Calculated properties

When the RbKSc<sub>2</sub>As<sub>2</sub>O(100) surface in I4mm (8.7 Å thick layer) is calculated with r2SCAN, the average nearest-neighbor distance is 2.605 Å, the separation of the film's two opposite outermost atomic planes is 7.633 Å and the shortest nearest-neighbor distance is 2.118 Å.
When the (010) surface of AuCoS2 in P2/c (13.2 Å film) is calculated with MACE-MPA-0 (machine-learned potential), the surface energy per unit area is 0.52 J/m^2.
We ran r2SCAN on a neutral Ge interstitial in SnGe<sub>5</sub> in P2<sub>1</sub> (supercell of 24 atoms) and found that its largest displacement magnitude among host-lattice atoms is 1.463 Å.
When the Ca<sub>3</sub>Mg<sub>2</sub>In<sub>3</sub>(010) surface in Immm (9.8 Å thick layer) is calculated with r2SCAN, the E<sub>vac</sub> − E<sub>F</sub> is 3.20 eV.
We ran PBEsol on LiMnPO<sub>5</sub> in P-1 and found that its largest atomic spin magnetic moment is 2.230 Bohr magnetons.
We ran HSE06 on the MgNiSi(100) surface in P4/nmm (5.8 Å thick layer) and found that its calculated E<sub>gap</sub> is 0.00 eV.
When Ni<sub>3</sub>Al<sub>2</sub>AgCu<sub>9</sub> in Cm is calculated with EAM (force field), the K<sub>0</sub> is 100 GPa.
We ran DSH on a neutral sulfur antisite on the molybdenum site (SMo) (next to 1 S, 1 Se and 4 Te) in Mo2SSeTe2 in Pm (36 atoms/cell) and found that its calculated E<sub>LUMO</sub> − E<sub>HOMO</sub> is 0.366 eV, its net μ<sub>spin</sub> per cell is 2 Bohr magnetons and its largest atomic spin magnetic moment is 0.616 Bohr magnetons.